Simulation summary

With PBEsol, we obtain for Zr3Al3C5 (zirconium aluminum carbide) (P63/mmc) (wavelength: 555, thickness: 200) an a* value of -3, a CIE b* of -6, a C* of 7, a solar absorptance of a flat surface of 59 %, a visible light transmittance of a film 200 nm thick of 0.00 % and an energy width of the hyperbolic regime of 0.60 eV.